Compound; System; Theory; Remark; Computed band gap [eV]
Ruddlesden-Popper-type Sr2TiO4 with 1 K and 1 Ta substituting for Sr and Ti, respectively, per 4 formula units; lowest-energy atomic arrangement found, Pmm2 after optimization at zero stress; DD-PBE0 on r²SCAN+rVV10 geometries; not checked against measurements; 3.78